At the r2SCAN+rVV10 level, C16H15N3OS in #2 shows an atomic volume of 9.7 A^3/atom.
According to r²SCAN, La3Pd4Al2 in #12 has an atomic volume of 22.5 A^3/atom.
According to r2SCAN+rVV10, K5PdO2I in #123 has an atomic volume of 28.2 A^3/atom.
At the r2SCAN+rVV10 level, C16H28N10O10Zn in #2 shows an atomic volume of 8.8 A^3/atom.
According to r²SCAN, Mg2Rh5B3 in P4/mbm has an atomic volume of 11.7 A^3/atom.
At the r2SCAN+U level, TlBaVF6 in P3m1 shows an atomic volume of 15.0 A^3/atom.
At the r2SCAN+rVV10 level, Ra2IBrF2 in #99 shows an atomic volume of 29.0 A^3/atom.
At the r²SCAN level, TlMnTc2O8 in C2/m shows an atomic volume of 17.1 A^3/atom.